Computed values

According to MACE-MPA-0 (machine-learned potential), Ru (Fm-3m) (+1% biaxial strain in the (111) plane, other dimensions held) has an E(ε) − E(0) of 6.990 meV/atom and a direction-averaged in-plane stress σ_ip (positive for tension) of 7.759 GPa. At the MACE-MPA-0 (machine-learned potential) level, UNi₄Al (F-43m) (+3% biaxial strain in the (001) plane) shows an E(ε) − E(0) of 12.09 meV/atom and a direction-averaged in-plane stress σ_ip (positive for tension) of 4.461 GPa. At the HSE06 level, Mg₃NbAu₄ (P4/mmm) (+1% biaxial strain in the (001) plane) shows an E(ε) − E(0) of 1.165 meV/atom and a direction-averaged in-plane stress σ_ip (positive for tension) of 1.151 GPa. According to PET-OMat-S (machine-learned potential), Co2FeAl (Fm-3m) (+0.8% biaxial strain in the (110) plane) has an E(ε) − E(0) of 1.799 meV/atom and a direction-averaged in-plane stress σ_ip (positive for tension) of 3.082 GPa. According to SevenNet-l3i5 (machine-learned potential), Ce2O2Cl5 (Cmmm) (-2.25% biaxial strain in the (010) plane) has an E(ε) − E(0) of 9.667 meV/atom and a direction-averaged in-plane stress σ_ip (positive for tension) of -2.289 GPa. According to EAM (force field), MoFe4Au (F-43m) (+2% biaxial strain in the (001) plane) has an E(ε) − E(0) of 9.192 meV/atom and a direction-averaged in-plane stress σ_ip (positive for tension) of 5.485 GPa. According to PBEsol, LuF₃ (Pm-3m) (+2.4% uniaxial strain along [001], other dimensions held) has an E(ε) − E(0) of 6.466 meV/atom and a uniaxial stress (tension positive) of 4.838 GPa. According to CHGNet 0.3.0 (machine-learned potential), Cr3Mo3Si2 (R-3) (-1% uniaxial strain along [1-100]) has an E(ε) − E(0) of 0.656 meV/atom and a uniaxial stress (tension positive) of -1.599 GPa. At the WC level, an isolated sheet of WS₂ (+0.5% biaxial strain in its plane) shows an E(ε) − E(0) of 0.797 meV/atom and a mean in-plane stress (σ_xx + σ_yy)/2 (negative in compression) of 0.863 N/m. At the r2SCAN level, stannite Cu₂CdSnS₄ (+1% uniaxial strain along [100], other dimensions held) shows an E(ε) − E(0) of 0.477 meV/atom and a uniaxial stress (tension positive) of 0.907 GPa. At the HSE06 level, BaHfAsPO₈ (Cm) (+2.4% biaxial strain in the (100) plane) (remark: doubtful: two programs disagree under PBEsol) shows an E(ε) − E(0) of 7.372 meV/atom. According to CHGNet 0.3.0 (machine-learned potential), Y2S3 (Fddd) (+2% biaxial strain in the (001) plane, other dimensions held) has an E(ε) − E(0) of 5.450 meV/atom and a direction-averaged in-plane stress σ_ip (positive for tension) of 1.571 GPa. According to PET-OMat-S+D3(BJ) (machine-learned potential), rhombohedral Lu6MoO12 (R-3) (-3% uniaxial strain along [0001]) has an E(ε) − E(0) of 8.882 meV/atom and a uniaxial stress (tension positive) of -7.730 GPa. At the vdW-DF2 level, Sc₂ZnSb₄ (P-4m2) (-0.8% biaxial strain in the (001) plane) (remark: doubtful) shows an E(ε) − E(0) of 0.979 meV/atom. According to EAM (force field), Co₂Ag₃Al₂ (C2/m) (-2.4% biaxial strain in the (001) plane) has an E(ε) − E(0) of 9.014 meV/atom and a direction-averaged in-plane stress σ_ip (positive for tension) of -4.026 GPa. According to PET-OMAD-S (machine-learned potential), Au (Fm-3m) (+1.5% biaxial strain in the (111) plane, other dimensions held) has an E(ε) − E(0) of 7.650 meV/atom and a direction-averaged in-plane stress σ_ip (positive for tension) of 4.608 GPa. According to PET-OMat-S (machine-learned potential), CoPtSi (P4/nmm) (-2.25% uniaxial strain along [001]) has an E(ε) − E(0) of 5.096 meV/atom and a uniaxial stress (tension positive) of -5.818 GPa. According to rigid-ion Morse (force field), ordered Zr₀.₂₅Ti₀.₇₅O₂ (Pm) (+1.2% uniaxial strain along [010]) has an E(ε) − E(0) of 1.582 meV/atom and a uniaxial stress (tension positive) of 3.512 GPa. According to MS1, Mg₃BN₃ (P4/mmm) (+1% uniaxial strain along [001]) has an E(ε) − E(0) of 0.760 meV/atom and a uniaxial stress (tension positive) of 2.609 GPa. At the GFN1-xTB (tight binding) level, Ga₇N₂P₅ (I-4m2) (+2.25% uniaxial strain along [001]) shows an E(ε) − E(0) of 2.331 meV/atom and a uniaxial stress (tension positive) of 1.706 GPa. According to PET-MAD-S 1.6 (machine-learned potential), Ba₂CaCu₂Tl₂O₈ (I4/mmm) (+2.4% uniaxial strain along [100], other dimensions held) has an E(ε) − E(0) of 4.252 meV/atom and a uniaxial stress (tension positive) of 3.700 GPa. At the PET-OMAD-S (machine-learned potential) level, Ag₇Ge (Fm-3m) (+1% biaxial strain in the (001) plane) shows an E(ε) − E(0) of 0.816 meV/atom and a direction-averaged in-plane stress σ_ip (positive for tension) of 0.775 GPa. According to MACE-MPA-0 (machine-learned potential), V₂Cr₂C₃ (C2/m) (+1.5% biaxial strain in the (001) plane, other dimensions held) has an E(ε) − E(0) of 8.395 meV/atom and a direction-averaged in-plane stress σ_ip (positive for tension) of 9.055 GPa. At the PET-OMAD-S (machine-learned potential) level, Ca₂CrP₃ (P-1) (-3% biaxial strain in the (001) plane) shows an E(ε) − E(0) of 8.965 meV/atom and a direction-averaged in-plane stress σ_ip (positive for tension) of -2.780 GPa. According to r2SCAN, NaZn₄As₃ (R-3m) (+1.6% uniaxial strain along [11-20]) has an E(ε) − E(0) of 1.636 meV/atom and a uniaxial stress (tension positive) of 1.637 GPa. According to rigid-ion Morse (force field), TiSn3O8 (Immm) (-1% biaxial strain in the (001) plane) has an E(ε) − E(0) of 3.941 meV/atom and a direction-averaged in-plane stress σ_ip (positive for tension) of -5.588 GPa. At the WC level, CsPbI3 (Cmcm) (-0.8% biaxial strain in the (001) plane) shows an E(ε) − E(0) of 0.712 meV/atom and a direction-averaged in-plane stress σ_ip (positive for tension) of -0.203 GPa. According to r2SCAN, Cu₄AlGa₂BS₈ (C2) (-0.5% biaxial strain in the (001) plane) has an E(ε) − E(0) of 0.528 meV/atom and a direction-averaged in-plane stress σ_ip (positive for tension) of -0.907 GPa. According to r2SCAN, CaAgTeF (P4/nmm) (-1% uniaxial strain along [001]) has an E(ε) − E(0) of 0.414 meV/atom and a uniaxial stress (tension positive) of -0.527 GPa. At the PET-MAD-S 1.6+D3(BJ) (machine-learned potential) level, YAuSnS₃ (Cmcm) (+1.5% biaxial strain in the (001) plane) shows an E(ε) − E(0) of 3.028 meV/atom and a direction-averaged in-plane stress σ_ip (positive for tension) of 1.306 GPa. At the MS2 level, SrGaSiH (P3m1) (+2.4% biaxial strain in the (10-10) plane) shows an E(ε) − E(0) of 6.933 meV/atom and a direction-averaged in-plane stress σ_ip (positive for tension) of 2.524 GPa. At the PET-OMat-S (machine-learned potential) level, V3Pd2Pt (P4/mmm) (+0.8% uniaxial strain along [110]) shows an E(ε) − E(0) of 0.420 meV/atom and a uniaxial stress (tension positive) of 1.185 GPa.